Calculated properties

When an O atom (bonded to 1 In and 3 Zn; 2.99 Å from the defect) at an O vacancy with one H 4.2 Å away (charge -1; as H on metal; the missing O was bonded to 1 Ga and 3 Zn; the metals nearest to the vacant site are Zn at 1.4 Å, Zn at 1.4 Å, Zn at 1.6 Å, Zn at 3.4 Å and Zn at 3.4 Å) in amorphous In-Ga-Zn-O (In:Ga:Zn = 1:3:6) is calculated with HSE06 on r²SCAN geometries (remark: such values missed their lab check; a learned potential made the glass; metals trap two of the electrons, and in HSE06 such forms are almost never as stable as charge +1; the sign means little, as η is near 1), the quadrupole coupling C_Q of ¹⁷O is -2.14 MHz. We ran LAK on r²SCAN geometries on an O atom (bonded to 1 In and 2 Ga at 1.85 to 2.01 Å) in a-InGaO (In:Ga = 1:5) (quenched, defect-free, sample ID 5) (remark: such values missed their lab check; a learned potential made the glass) and found that its quadrupole coupling C_Q of ¹⁷O is 4.80 MHz. We ran LAK on r²SCAN geometries on an O atom (neighbours Ga at 1.85 Å (which has 4 O), Ga at 1.90 Å (5 O), In at 2.12 Å (6 O); 3.77 Å from the defect) at an O vacancy (charge +2; the missing O was bonded to 2 Ga and 1 Zn; nearest metals Zn at 2.0 Å, Ga at 2.4 Å, Ga at 3.0 Å, Zn at 3.5 Å and In at 3.6 Å) in amorphous In-Ga-Zn oxide (In:Ga:Zn = 1:4:1) (remark: such values missed their lab check; a learned potential made the glass) and found that its quadrupole coupling C_Q of ¹⁷O is 4.72 MHz and its field-gradient asymmetry η is 0.38. When an O atom (bonded to 2 In and 2 Zn; 3.92 Å from the defect) at an O vacancy with one H 3.5 Å away (charge -1; as H on metal; the missing O was bonded to 1 In and 3 Zn; the metals nearest to the vacant site are Zn at 1.5 Å, Zn at 2.0 Å, Zn at 2.1 Å, In at 2.1 Å and In at 3.5 Å) in a-InZnO (In:Zn = 1:3) is calculated with r2SCAN (remark: such values missed their lab check; a learned potential made the glass; it may ionize in a larger cell; metals trap two of the electrons, and in HSE06 such forms are almost never as stable as charge +1; the sign means little, as η is near 1), the quadrupole coupling C_Q of ¹⁷O is 2.54 MHz and the field-gradient asymmetry η is 0.97. When an O atom (bonded to 3 In and 1 Zn; 3.16 Å from the defect) at an O vacancy (charge +2; the missing O was bonded to 2 In and 2 Zn; nearest metals Zn at 2.1 Å, Zn at 2.3 Å, In at 2.4 Å, In at 2.4 Å and Zn at 2.8 Å) in a-InZnO (In:Zn = 1:2) is calculated with LAK on r²SCAN geometries (remark: such values missed their lab check; a learned potential made the glass; includes a lasting rearrangement of the glass), the quadrupole coupling C_Q of ¹⁷O is -2.97 MHz. When an O atom (bonded to 1 In, 1 Ga and 1 Zn; 3.25 Å from the defect) at interstitial H (charge -1; as a hydroxyl; nearest metals Zn at 2.7 Å, Ga at 2.7 Å, Ga at 2.9 Å, In at 2.9 Å and Ga at 3.2 Å) in amorphous In-Ga-Zn-O (In:Ga:Zn = 1:3:2) is calculated with LAK on r²SCAN geometries (remark: such values missed their lab check; a learned potential made the glass; metals trap two of the electrons, and in HSE06 such forms are almost never as stable as charge +1), the quadrupole coupling C_Q of ¹⁷O is 4.71 MHz. When an O atom (bonded to 2 In and 1 Ga; 2.74 Å from the defect) at an O vacancy with one H 4.3 Å away (charge -1; as H on metal; the missing O was bonded to 1 In and 2 Ga; the metals nearest to the vacant site are Ga at 1.6 Å, Ga at 1.7 Å, In at 1.8 Å, Ga at 2.7 Å and Ga at 4.2 Å) in a-InGaO (In:Ga = 1:1) is calculated with r2SCAN (remark: such values missed their lab check; a learned potential made the glass; metals trap two of the electrons, and in HSE06 such forms are almost never as stable as charge +1), the quadrupole coupling C_Q of ¹⁷O is 4.37 MHz and the field-gradient asymmetry η is 0.77. When an O atom (bonded to 2 Ga and 1 Zn; 3.07 Å from the defect) at interstitial H (charge +1; as a hydroxyl; nearest metals Ga at 2.5 Å, Ga at 2.6 Å, Ga at 2.7 Å, Zn at 2.9 Å and Ga at 2.9 Å) in amorphous Ga-Zn oxide (Ga:Zn = 2:1) is calculated with HSE06 on r²SCAN geometries (remark: such values missed their lab check; a learned potential made the glass; includes a lasting rearrangement of the glass), the quadrupole coupling C_Q of ¹⁷O is 5.14 MHz. We ran r2SCAN on an O atom (bonded to 3 In; 3.29 Å from the defect) at two interstitial H from a split H2 (charge 0; as one H on metal and a hydroxyl; the metals nearest to either H are In at 1.8 Å, Zn at 2.3 Å, In at 2.6 Å, In at 2.8 Å and In at 3.2 Å) in a-InZnO (In:Zn = 5:1) (remark: such values missed their lab check; a learned potential made the glass; the sign means little, as η is near 1) and found that its quadrupole coupling C_Q of ¹⁷O is -5.25 MHz and its field-gradient asymmetry η is 0.98. When an O atom (bonded to 2 In, 1 Ga and 1 Zn at 1.82 to 2.47 Å) in amorphous In-Ga-Zn-O (In:Ga:Zn = 2:3:1) (quenched, defect-free, sample ID 6) is calculated with r²SCAN with semicore states (remark: such values missed their lab check; a learned potential made the glass; the sign means little, as η is near 1), the quadrupole coupling C_Q of ¹⁷O is 2.87 MHz. We ran HSE06 on r²SCAN geometries on an O atom (bonded to 1 In, 1 Ga and 2 Zn; 3.08 Å from the defect) at an O vacancy with one H 2.9 Å away (charge -1; as H on metal; the missing O was bonded to 2 In, 1 Ga and 1 Zn; the metals nearest to the vacant site are Ga at 1.6 Å, In at 1.9 Å, Zn at 2.3 Å, In at 2.3 Å and Zn at 3.0 Å) in amorphous In-Ga-Zn-O (In:Ga:Zn = 2:1:1) (remark: such values missed their lab check; a learned potential made the glass; it may ionize in a larger cell; metals trap two of the electrons, and in HSE06 such forms are almost never as stable as charge +1) and found that its quadrupole coupling C_Q of ¹⁷O is 2.61 MHz. We ran HSE06 on r²SCAN geometries on an O atom (bonded to 4 In; 3.59 Å from the defect) at an O vacancy holding two H (charge +2; as one H on metal and a hydroxyl; the missing O was bonded to 4 In; nearest metals In at 2.0 Å, In at 2.3 Å, In at 2.4 Å, In at 2.9 Å and In at 4.0 Å) in In2O3 with an amorphous structure (remark: such values missed their lab check; a learned potential made the glass) and found that its quadrupole coupling C_Q of ¹⁷O is 2.36 MHz. We ran HSE06 on r²SCAN geometries on an O atom (bonded to 1 In and 2 Ga; 3.65 Å from the defect) at an O vacancy (charge +2; the missing O was bonded to 2 Ga and 2 Zn; nearest metals Ga at 2.1 Å, Zn at 2.2 Å, Zn at 2.3 Å, Ga at 2.4 Å and In at 3.4 Å) in amorphous InGaZnO4 quenched at 3 K/ps (remark: such values missed their lab check; a learned potential made the glass) and found that its quadrupole coupling C_Q of ¹⁷O is 5.48 MHz. When an O atom (bonded to 1 Ga and 2 Zn; 3.30 Å from the defect) at interstitial H (charge -1; as H on metal; nearest metals Ga at 1.7 Å, Zn at 2.2 Å, In at 2.2 Å, Zn at 2.8 Å and In at 3.1 Å) in amorphous In-Ga-Zn-O (In:Ga:Zn = 1:1:2) is calculated with LAK on r²SCAN geometries (remark: such values missed their lab check; a learned potential made the glass; usually not the lowest form at this charge), the quadrupole coupling C_Q of ¹⁷O is 4.02 MHz. When an O atom (bonded to 1 In, 1 Ga and 2 Zn; 2.49 Å from the defect) at an O vacancy (charge 0; the missing O was bonded to 2 In and 2 Ga; nearest metals In at 1.9 Å, Ga at 2.1 Å, Ga at 2.2 Å, In at 2.4 Å and Zn at 2.9 Å) in amorphous In-Ga-Zn-O (In:Ga:Zn = 2:1:2) is calculated with HSE06 on r²SCAN geometries (remark: such values missed their lab check; a learned potential made the glass; it may ionize in a larger cell; the sign means little, as η is near 1), the quadrupole coupling C_Q of ¹⁷O is 2.49 MHz. When an O atom (bonded to 1 Ga and 3 Zn; 2.56 Å from the defect) at interstitial H (charge -1; as H on metal; nearest metals Zn at 1.7 Å, Zn at 1.8 Å, Zn at 2.3 Å, Zn at 2.4 Å and Zn at 2.7 Å) in a-GaZnO (Ga:Zn = 1:1) is calculated with HSE06 on r²SCAN geometries (remark: such values missed their lab check; a learned potential made the glass; usually not the lowest form at this charge; includes a lasting rearrangement of the glass), the quadrupole coupling C_Q of ¹⁷O is 3.47 MHz.